First-principles data

SiO2 (amorphous, 4.1 surface OH per nm²), C atom (in C6H14NSi; bonded to 2 H, N and C; one of 2 alike) of the adsorbed product of the step O-H* + SiMe3(NC4H8) → O-SiMe2(NC4H8)* + CH4, adsorbed at an areal density of 0.69/nm² by PBEsol ΔSCF on r2SCAN+rVV10 geometries (remark: its lab check passed, but had no case like this; one small patch, and a learned potential made the glass; the surface is metastable, as it has a lower form; the product may have lower forms) -> C 1s core-electron binding energy (CEBE) from the adsorbate-free substrate's vacuum level on a scale anchored to one measured line 290.98 eV
adsorbate-free Ru (0001) facet, C atom (in CH3N; bonded to 3 H and N) of the adsorbed product of the step NMe2* → NMe* + CH3* (earlier: NMe2 is adsorbed alone), adsorbed at an areal density of 0.99/nm² by PBEsol ΔSCF on r2SCAN+rVV10 geometries (remark: its lab check passed, but had no case like this; the product may have lower forms) -> C 1s binding energy (referenced to the Fermi level, calibrated to one measured line) 285.12 eV